Simulation summary

compound; case; theory; remark; core-level C 1s binding-energy shift (relative to C bonded to 2 H, O and C in gaseous Si(OEt)4) [eV]; initial-state part of the C 1s shift (relative to C bonded to 2 H, O and C in gaseous Si(OEt)4) [eV]; final-state (screening) part of the C 1s shift (relative to C bonded to 2 H, O and C in gaseous Si(OEt)4) [eV]
dried a-SiO2 slab with a free OH coverage of 1.4 nm⁻² and strained Si exposed at the surface; "C atom (in C6H15O3Si; bonded to 2 H, O and C; one of 3 alike) of reacted Si(OEt)4 (split into C6H15O3Si (on O) and C2H5O (on Si)), adsorption density 0.69 nm⁻²"; r2SCAN ΔSCF on r2SCAN+rVV10 geometries; "not checked against measurements; one small patch, and a learned potential made the glass; the surface is metastable, as it has a lower form; other products may be lower"; 0.34; 0.97; -0.63